Q: What does r2SCAN+rVV10 give for HfZrC (space group P3m1)?
A: The bulk resistivity × MFP, basal plane is 12.90 10⁻¹⁶ Ω m² and the c-axis resistivity scaling figure of merit (ρ_0λ) is 31.30 10⁻¹⁶ Ω m².

Q: What does PET-OMat-S (machine-learned potential) give for Nb3TiC2N2 (space group Pmm2)?
A: The frequency of the lowest Γ-point optical mode (negative values denote imaginary frequencies) is 107.5 1/cm.

Q: What does PET-OMat-S (machine-learned potential) give for Hg2Cd2S3Se (space group P3m1)?
A: The frequency of the lowest Γ-point optical mode (negative values denote imaginary frequencies) is 23.05 1/cm, the directionally averaged lattice thermal conductivity κ_L at room temperature is 1.650 W/mK, the phonon thermal conductivity κ_ph in the plane normal to c at room temperature is 1.801 W/mK, the lattice thermal conductivity parallel to c (300 K) is 1.346 W/mK and the direction-averaged lattice contribution to the thermal conductivity at room temperature with every element isotopically pure is 1.664 W/mK.

Q: What does PET-MAD-S 1.6 (machine-learned potential) give for Li3Cl2At (space group Imm2)?
A: The V/N is 24.8 Å^3/atom.